First-principles data

According to GLLB-SC, ScInGaAlAs₄ [Pm] has a hole effective mass mh* harmonically averaged over directions of 0.181 m_e.

At the GGA-PBEsol level, ScAl₆BN₈ [P3m1] shows a hole effective mass mh* harmonically averaged over directions of 0.987 m_e.

According to GGA-PBEsol, InSbF₆ [R3̄] (remark: doubtful: two programs disagree under PBEsol) has a hole effective mass mh* harmonically averaged over directions of 3.571 m_e.

At the HSE06+D3 level, C₃H₉ClSi [P2₁/m] (sheared by +1.8% between the [001] and [010] axes) (remark: doubtful) shows a hole effective mass mh* harmonically averaged over directions of 2.165 m_e.

According to HSE06+D3(BJ), C₂₀H₁₇N₃O₃ [P1] (at a pressure of 1.5 GPa) (remark: doubtful) has a hole effective mass mh* harmonically averaged over directions of 3.166 m_e.

According to GGA-PBEsol, Ca3PClBr2 [P4/mmm] has a hole effective mass mh* harmonically averaged over directions of 0.384 m_e, a G_VRH of 26.65 GPa, a Hill-averaged Young's modulus of 65.81 GPa, an elastic stiffness constant C11 of 100.0 GPa and an elastic stiffness constant C12 of 14.21 GPa.

At the LDA level, Li₂InScSSe₃ [P1] shows a hole effective mass mh* harmonically averaged over directions of 1.078 m_e.

At the rVV10 level, C₃₁H₁₉N₃ [Cc] shows a hole effective mass mh* harmonically averaged over directions of 3.814 m_e.

At the r²SCAN level, K₃Tl₃H₄F₂ [C2] (lattice parameters set to Cs₃K₃H₄F₂ values) (remark: doubtful) shows a hole effective mass mh* harmonically averaged over directions of 0.691 m_e.

At the r²SCAN+rVV10 level, Sn₃Cl₂Br₄ [P3̄m1] shows a hole effective mass mh* harmonically averaged over directions of 1.503 m_e and a median photon energy hν for optical transitions of 5.418 eV.

At the LDA level, fcc Ar (-0.8% (111) biaxial strain) (remark: doubtful) shows a hole effective mass mh* harmonically averaged over directions of 1.829 m_e.

According to r²SCAN-L, PbCd₂S₃ [C2/c] has a hole effective mass mh* harmonically averaged over directions of 0.364 m_e.

At the GGA-PBEsol level, MgCd₇S₅Se₃ [P3m1] shows a hole effective mass mh* harmonically averaged over directions of 0.316 m_e.

According to GGA-PBEsol, SrPtO₃ [P6₃22] has a hole effective mass mh* harmonically averaged over directions of 2.106 m_e, a G_VRH of 42.29 GPa, a Hill-averaged Young's modulus of 111.0 GPa, an elastic stiffness constant C11 of 121.3 GPa and an elastic stiffness constant C12 of 68.35 GPa.

At the PBEsol+D3(BJ) level, AlGaS₂Se [Cmc2₁] (+1.6% (010) biaxial strain) shows a hole effective mass mh* harmonically averaged over directions of 0.784 m_e.

At the r²SCAN level, MgCdZnHgTe₄ [Pmm2] (ε_[010] = +1%, uniaxial) shows a hole effective mass mh* harmonically averaged over directions of 0.233 m_e, an energy difference ΔE with respect to the unstrained lattice of 0.411 meV/atom and a σ (uniaxial, tension positive) of 0.431 GPa.

At the r²SCAN level, Sr₄Ca₂SnGeS₈ [C2/m] shows a hole effective mass mh* harmonically averaged over directions of 0.735 m_e.

According to r²SCAN+D3(BJ), Cd₂Hg₂Te₃S [P1] (remark: doubtful: the gap is so narrow that the bands may be inverted) has a hole effective mass mh* harmonically averaged over directions of 0.085 m_e.

At the r²SCAN+D3(BJ) level, AlGeTe₃ [P3̄1m] (remark: doubtful) shows a hole effective mass mh* harmonically averaged over directions of 0.319 m_e.

According to r²SCAN+D4, C₄H₅N₃O₅ [P1̄] (-1.2% (001) biaxial strain) (remark: doubtful) has a hole effective mass mh* harmonically averaged over directions of 3.619 m_e.

According to GGA-PBEsol, InGa2Al3Sb6 [R3] (remark: doubtful: the gap is so narrow that the bands may be inverted) has a hole effective mass mh* harmonically averaged over directions of 0.090 m_e.

At the GGA-PBEsol level, Ba₃Zr₂O₇ [Immm] (lattice parameters set to Ba₃Ti₂O₇ values) (remark: doubtful) shows a hole effective mass mh* harmonically averaged over directions of 1.448 m_e.

At the GGA-PBEsol level, Mg₂V₂O₇ [P1̄] (remark: doubtful) shows a hole effective mass mh* harmonically averaged over directions of 2.427 m_e.

At the r²SCAN level, Pb2ZrTiN4 [P4mm] (on the lattice of Ba2ZrTiN4) shows a hole effective mass mh* harmonically averaged over directions of 0.335 m_e.

At the r²SCAN level, CaMg₂NiSe₄ [Fmmm] (remark: doubtful) shows a hole effective mass mh* harmonically averaged over directions of 0.573 m_e.

According to LDA, Sc₂GaAlN₄ [I4̄] has a hole effective mass mh* harmonically averaged over directions of 2.619 m_e.

According to r²SCAN+D3(BJ), C2H2N2O [Pnma] has a hole effective mass mh* harmonically averaged over directions of 3.821 m_e.

At the OFR2 level, K₂PdS₂ [Pbam] shows a hole effective mass mh* harmonically averaged over directions of 1.340 m_e and an energy difference ΔE with respect to the Immm phase of 25.46 meV/atom.

At the sX-LDA level, K5CuP2 [R-3m] (remark: doubtful) shows a hole effective mass mh* harmonically averaged over directions of 2.629 m_e.

According to GGA-PBEsol, Li₃AgH₄Se₄ [P2] has a hole effective mass mh* harmonically averaged over directions of 0.648 m_e, a G_VRH of 5.50 GPa, a Hill-averaged Young's modulus of 15.09 GPa, a Poisson's ratio (Voigt–Reuss–Hill average) of 0.371 and a polycrystalline longitudinal sound velocity of 2.776 km s⁻¹.

At the r²SCAN level, Zr₄Rh₄Sb₃As [P4̄3m] shows a hole effective mass mh* harmonically averaged over directions of 0.381 m_e.

At the mTASK level, CdSiO₃ [P2₁/c] (remark: doubtful) shows a hole effective mass mh* harmonically averaged over directions of 4.265 m_e.